First-principles data

When SnCoMn (space group Cmcm) is calculated with r2SCAN, the atomic volume is 15.0 Å3/atom.
When Lu2SeO5 (space group Aem2) is calculated with r²SCAN+rVV10, the conduction-band effective mass is 1.62 m_0.